DFT results

Al6Si6B7N7Se6 [P3]
functional: r2SCAN+rVV10
density: 2.91 g/cm³

Cs3AlSb2 [P21/c]
functional: r2SCAN+rVV10
density: 4.14 g/cm³
energy above competing phases: 24 meV/atom
cohesive energy: 2.53 eV/atom

LaSiP3 [Pna21]
functional: DFT-r2SCAN
density: 3.90 g/cm³
energy above competing phases: -22 meV/atom
cohesive energy: 4.62 eV/atom

α-germanium(II) telluride
functional: DFT-r2SCAN
density: 5.94 g/cm³
energy above competing phases: 36 meV/atom
cohesive energy: 3.10 eV/atom
lab value: density 6.14 g/cm³, cohesive energy 589 kJ/mol, or 3.05 eV per atom (heats of formation)

ScMgZr2Tc8 [P3m1]
functional: DFT-r2SCAN
density: 8.57 g/cm³
cohesive energy: 5.86 eV/atom
states at Fermi level: 1.055 per eV per atom

Mg5Sn3(CN2)2N6 [R-3m]
functional: DFT-r2SCAN
density: 4.86 g/cm³
energy above competing phases: 44 meV/atom
cohesive energy: 4.63 eV/atom

CoBe6 [R-3]
functional: DFT (LDA)
density: 3.42 g/cm³
energy above competing phases: 82 meV/atom
states at Fermi level: 0.35 per eV per atom

La6Al14Sn18Ge2Sb19 [P-3m1]
functional: DFT-r2SCAN
density: 5.11 g/cm³
energy above competing phases: 38 meV/atom
cohesive energy: 3.59 eV/atom
states at Fermi level: 0.10 per eV per atom

Dy3PbC [Pm-3m]
functional: DFT-r2SCAN
density: 10.03 g/cm³
energy above competing phases: -25 meV/atom
states at Fermi level: 0.42 per eV per atom

monoclinic gallium monotelluride
functional: r2SCAN+rVV10
density: 5.38 g/cm³
energy above competing phases: -87 meV/atom
cohesive energy: 3.18 eV/atom
lab value: density 5.44 g/cm³ (monoclinic)

BeInAlS4 [I-4]
functional: r2SCAN+rVV10
density: 3.24 g/cm³
energy above competing phases: 35 meV/atom
cohesive energy: 4.27 eV/atom

Ca4ZnSi7 [P3m1]
functional: DFT-r2SCAN
density: 2.76 g/cm³
energy above competing phases: 36 meV/atom
cohesive energy: 3.97 eV/atom
states at Fermi level: 0.14 per eV per atom

RbBa3O2 [Cmcm]
functional: DFT-r2SCAN
density: 2.73 g/cm³
energy above competing phases: 41 meV/atom
cohesive energy: 3.90 eV/atom
states at Fermi level: 0.34 per eV per atom

BeGaBSe4 [I-4]
functional: r2SCAN+rVV10
density: 4.86 g/cm³
energy above competing phases: 23 meV/atom
cohesive energy: 4.00 eV/atom

PtPS [Pbcn]
functional: DFT-r2SCAN
density: 7.39 g/cm³
energy above competing phases: -9 meV/atom
cohesive energy: 4.64 eV/atom

Mn2FeCo2 [I4/mmm]
functional: DFT-r2SCAN
density: 7.82 g/cm³
energy above competing phases: 19 meV/atom
cohesive energy: 4.31 eV/atom
states at Fermi level: 0.18 per eV per atom

Rb3Ag [P-3]
functional: DFT-r2SCAN
density: 2.07 g/cm³
cohesive energy: 1.26 eV/atom

K8Ni3H12Br2 [Pm-3m]
functional: DFT-r2SCAN
density: 2.27 g/cm³
energy above competing phases: 17 meV/atom
cohesive energy: 2.59 eV/atom

Fe2IrAu5 [P4/mmm]
functional: DFT-r2SCAN
density: 16.84 g/cm³
energy above competing phases: 40 meV/atom
cohesive energy: 4.22 eV/atom
states at Fermi level: 0.33 per eV per atom

Pt2US4 [I41/a]
functional: DFT-r2SCAN
density: 9.12 g/cm³
energy above competing phases: 45 meV/atom
cohesive energy: 5.14 eV/atom

BaGe2Te3Se2 [Fd-3m]
functional: r2SCAN+rVV10
density: 5.28 g/cm³
energy above competing phases: 61 meV/atom
cohesive energy: 3.57 eV/atom

YGaC3 [P6/mmm]
functional: DFT-r2SCAN
density: 4.82 g/cm³
energy above competing phases: 49 meV/atom
cohesive energy: 6.27 eV/atom
states at Fermi level: 0.13 per eV per atom

Na3NdAs [P4/nmm]
functional: DFT-r2SCAN
density: 2.75 g/cm³
energy above competing phases: 86 meV/atom
states at Fermi level: 0.42 per eV per atom

Dy6BiO12 [R-3]
functional: DFT-r2SCAN
density: 8.65 g/cm³
energy above competing phases: 12 meV/atom